hexagonal GdHBr₂ (No. 194)
functional: HSE06+D3(BJ)
hole mass (harmonic mean over directions): 0.740 m_e
shear modulus (Hill average): 22.00 GPa
Young's modulus (Hill average): 54.22 GPa
elastic constant C11: 104.9 GPa
elastic constant C12: 23.93 GPa
elastic constant C13: 10.23 GPa

BeZn4Se5 (R3m)
functional: DFT (r2SCAN)
hole mass (harmonic mean over directions): 0.329 m_e

trigonal ZnBeTe₂ (No. 156)
functional: DFT-PBEsol
hole mass (harmonic mean over directions): 0.300 m_e
shear modulus (Hill average): 30.05 GPa
Young's modulus (Hill average): 76.31 GPa
elastic constant C11: 96.12 GPa
elastic constant C12: 36.55 GPa

monoclinic AuK₄Br₂Cl (No. 10)
functional: TASK
remark: doubtful
hole mass (harmonic mean over directions): 2.716 m_e

tetragonal ordered Ba₀.₂₅Ca₀.₇₅O (No. 123)
functional: DFT-PBEsol
hole mass (harmonic mean over directions): 0.742 m_e
shear modulus (Hill average): 56.14 GPa
Young's modulus (Hill average): 140.8 GPa
elastic constant C11: 171.9 GPa
elastic constant C12: 63.78 GPa

In4BP3Sb2 (Cm)
functional: DFT (r2SCAN)
remark: doubtful: the gap is so narrow that the bands may be inverted
hole mass (harmonic mean over directions): 0.089 m_e

orthorhombic Zn₄MgSe₄Te (No. 44)
functional: mBEEF
hole mass (harmonic mean over directions): 0.397 m_e

TaNbO2I4 (Cm)
functional: r²SCAN+D3(BJ)
remark: doubtful
hole mass (harmonic mean over directions): 1.605 m_e

monoclinic ZnBe₃Se₃Te (No. 6)
functional: DFT-PBEsol
hole mass (harmonic mean over directions): 0.337 m_e
shear modulus (Hill average): 40.18 GPa
Young's modulus (Hill average): 100.9 GPa
Poisson's ratio (Hill average): 0.255
longitudinal speed of sound in a polycrystal: 5.013 km/s

monoclinic Cu₃KO₂ (No. 3)
functional: r²SCAN+rVV10
remark: doubtful
hole mass (harmonic mean over directions): 2.216 m_e

monoclinic In₂LaSbTe₆ (No. 6)
functional: DFT (LDA)
remark: doubtful
hole mass (harmonic mean over directions): 0.425 m_e

Li4CaBi2 (R-3m)
functional: DFT-PBEsol
hole mass (harmonic mean over directions): 0.168 m_e
shear modulus (Hill average): 25.01 GPa
Young's modulus (Hill average): 58.70 GPa
elastic constant C11: 73.89 GPa
elastic constant C12: 11.83 GPa

hexagonal La₂CSe (No. 194)
functional: DFT (r2SCAN)
remark: doubtful: the gap is so narrow that the bands may be inverted
hole mass (harmonic mean over directions): 0.549 m_e

trigonal SnLiCsF₆ (No. 149)
functional: DFT (r2SCAN)
remark: doubtful
hole mass (harmonic mean over directions): 2.932 m_e

InGeTe3 (P-31m)
functional: BEEF-vdW
remark: doubtful
hole mass (harmonic mean over directions): 0.299 m_e

Hf2Se4I3Br (P1)
functional: rVV10
hole mass (harmonic mean over directions): 1.491 m_e
shear modulus (Hill average): 10.89 GPa
Young's modulus (Hill average): 28.03 GPa
highest zone-centre vibration of the computed cell: 288.4 cm⁻¹
energy of mixing from HfSe2I2 and HfSe2Br2 in the C2/m structure: 5.663 meV/atom
Poisson's ratio (Hill average): 0.286